compound  space group  theory  result
C16H26Cu2N4O12  P-1  r2SCAN+rVV10 shifted to the HSE06 gap  principal refractive index at 589 nm (25° from b) 1.54; index of refraction at 42° to the a-axis for a wavelength of 589 nm 1.68; RI at 589 nm (25° from the c axis) 1.78
rhombohedral K2LiAlF6  R-3m  r²SCAN  stiffness matrix element C11 96.2 GPa; stiffness matrix element C12 31.8 GPa; stiffness matrix element C13 25.0 GPa; stiffness matrix element C33 114 GPa; stiffness matrix element C44 26.2 GPa; stiffness matrix element C14 0.3 GPa
orthorhombic Mo2IrB2  Immm, No. 71  r²SCAN  interband ε2 at 3 eV 21; interband ε2 at 5 eV 11
Sr2CaPd4In3  P-4m2  r²SCAN  magnitude of the Ca quadrupole coupling constant 2.96 MHz; highest-frequency Ca NQR line 0.635 MHz
triclinic FeTi4(PO4)6  P-1, No. 2  r2SCAN+U  total magnetic moment per atom 0.11 μB per atom
TlCeAlS4  P21/m  r2SCAN+rVV10  energy above the convex hull 82 meV per atom; atomisation energy per atom 4.65 eV/atom; mass density 4.82 g/cm3; formation energy per atom including spin-orbit coupling -1.381 eV/atom
tetragonal TaRh2Zn  I4/mmm, No. 139  r²SCAN  interband ε2 averaged over 800–2500 nm 17
monoclinic Na2Tl2CoF6  C2/m, No. 12  r2SCAN+U  Co spin moment magnitude (with SOC) 2.65 Bohr magnetons; total ms (with SOC) 3.00 μB per formula unit